{"compound": "GaFeMnMo", "space_group": "F-43m", "method": "r2SCAN", "ΔH_f [eV/atom]": 0.10}
{"compound": "AuPt2Sr4", "space_group": "R-3m", "method": "LDA", "remark": "doubtful: it includes the strain energy of another functional's geometry", "ΔH_f [eV/atom]": -0.65}
{"compound": "ZnO", "space_group": "Pbca", "method": "HSE06", "ΔH_f [eV/atom]": -1.51, "lab value": "ZnO (P63mc): formation enthalpy = -83.17 kcal/mol (powder, 298 K, inactive, BET 0.5 m2/g)"}
{"compound": "gallium tantalate", "space_group": "Pnc2", "method": "LDA", "remark": "doubtful: it includes the strain energy of another functional's geometry", "ΔH_f [eV/atom]": -2.77}
{"compound": "Ga2CuAgSe4", "space_group": "Amm2", "method": "PBEsol", "ΔH_f [eV/atom]": -0.40}
{"compound": "HgLi2SiSe4", "space_group": "I-42m", "method": "r²SCAN+rVV10", "remark": "doubtful: it includes the strain energy of another functional's geometry", "ΔH_f [eV/atom]": -0.82}
{"compound": "Ni2Hf3SiGe3", "space_group": "Cm", "method": "r2SCAN", "ΔH_f [eV/atom]": -0.63}
{"compound": "AgPtZr4", "space_group": "P4/mmm", "method": "PET-MAD-S 1.6 (machine-learned potential)", "ΔH_f [eV/atom]": -0.43}